At the ωB97M-V//ωB97X-D3(BJ) level, the gas-phase dissociative electron attachment e⁻ + iPrCpH → C7H9⁻ (SMILES C[CH]C1=CC=CC1) + CH3 (parent molecule: 1-isopropylcyclopentadiene) (remark: not checked against measurements) shows a thermodynamic threshold energy at 0 K of 2.40 eV.
At the ωB97M-V//ωB97X-D3(BJ) level, electron-impact cracking of PH₂(SiH₃) gas to PH₂⁺ + SiH₃ + 2e⁻ (remark: not checked against measurements) shows a thermodynamic threshold energy at 0 K of 12.74 eV.
According to B2GP-PLYP-D3(BJ)//ωB97X-D3(BJ), the gas-phase dissociative ionization e⁻ + GeMe3(vinyl) → GeMe2(vinyl)⁺ + CH3 + 2 e⁻ (remark: not checked against measurements) has a thermodynamic threshold energy at 0 K of 9.50 eV.
According to CCSD(T)//ωB97X-D3(BJ), dissociative electron ionisation of isolated ScH₂(NH₂) to ScH(NH₂)⁺ + H + 2e⁻ (cation rearranged) (remark: not checked against measurements; a ground state's spin is unsure) has a thermodynamic threshold energy at 0 K of 9.74 eV.